First-principles data

Q: What does r2SCAN+rVV10 give for individual Sb atom on a free-standing 1H-MoSe₂ monolayer in which O occupies one Se site of the upper Se plane (adsorbed from above, 81-atom sheet supercell)?
A: The highest occupied eigenvalue aligned to the electrostatic vacuum potential on the atom's side is -5.33 eV and the ε_LUMO relative to E_vac on the atom's side is -4.09 eV.

Task: estimate the r2SCAN+rVV10 result for calcium- and titanium-codoped wurtzite AlN, with 8.33% and 8.33% of cation sites occupied, respectively ((0001) film, in-plane biaxial strain -3%, a single quasi-random Al₄₀Ca₄Ti₄N₄₈ configuration) (remark: not checked against measurements).
Answer: a-axis lattice parameter 3.085 Å and lattice constant c 5.132 Å

Task: estimate the r2SCAN+rVV10 result for free-standing wz-AlN(0001) (bulk space group P6_3mc, thickness of 6 cation layers) (adsorption of NH₂⁻ at the positive polar face and H⁺ at the opposite face, each at an areal density of 3 per 33 Å², 2×2 cell) (remark: not checked against measurements).
Answer: effective coordination number in cation layer 1, counted from the positively polarized surface 3.9, effective coordination number in cation layer 2, counted from the positively polarized surface 4.0, effective coordination number in cation layer 3, counted from the positively polarized surface 4.0, effective coordination number in cation layer 4, counted from the positively polarized surface 4.0, effective coordination number in cation layer 5, counted from the positively polarized surface 4.0 and effective coordination number in cation layer 6, counted from the positively polarized surface 3.9

Task: estimate the HSE result for the Wᵢ defect in zinc-blende SiGe (ordered alloy, total magnetic moment 1 μB for q = +1 and 0 μB for q = 0) (remark: such barriers missed their lab check, and real ones can be far lower).
Answer: Marcus activation energy for hole capture by the defect in charge state 0 0.12 eV

Task: estimate the LAK on r2SCAN geometries result for an O atom (bonded to 2 In, 1 Ga and 1 Zn; 2.63 Å from the defect) at an O vacancy (charge 0; the missing O was bonded to 2 In and 2 Ga; nearest metals In at 1.6 Å, Ga at 2.0 Å, Ga at 2.4 Å, In at 2.6 Å and Zn at 2.9 Å) in amorphous InGaZnO4 (remark: such values missed their lab check; a learned potential made the glass; the sign means little, as η is near 1).
Answer: ¹⁷O NMR quadrupolar coupling parameter C_Q -3.28 MHz

Q: What does rev-vdW-DF2//PBE0-D3(BJ) give for the gas-phase reaction cod → cyclo[CH2CH2CHCHCH2CHCHCH] + H (cod: 1,5-cyclooctadiene) (remark: not checked against measurements)?
A: The enthalpy of reaction at 298 K is 344.1 kJ mol⁻¹.

Task: estimate the r2SCAN+rVV10 result for a C atom (in C10H10Hf; bonded to H, 2 C and Hf, and to W of the surface) of reacted HfCp2Me2 (split into C10H10Hf (on W) and 2 × CH3 (on W)) on clean W(110) (coverage 0.88 × 10¹⁴ cm⁻²) (remark: other products may be lower).
Answer: interatomic distance between bonded C and H atoms 1.11 Å, internuclear distance of the carbon-carbon bond 1.42 Å, interatomic distance between bonded C and Hf atoms 2.44 Å, C–W bond length to the surface 2.73 Å and z − z(top heavy atom of the adsorbate-free surface) 2.9 Å

Q: What does rev-vdW-DF2//r2SCAN+rVV10 give for the etch step (*Si)(*SiH)2Si(OH) + H2O(g) + H2O(g) → (*Si)(*SiH)Si(OH)2 + *SiH2 + H2O(g) (H2O breaking the Si-Si chain bond, with a second H2O as the proton's relay) on H-covered Si(110) with one adatom bound to each topmost Si (1.25 nm² surface cell) (remark: r2SCAN+rVV10 missed its lab check on barriers; a lower path may exist)?
A: The energy barrier from the adsorbed reactants to the transition state is 2.26 eV, the transition-state energy relative to the separated reactants is 1.46 eV and the reverse barrier from the adsorbed products is 1.45 eV.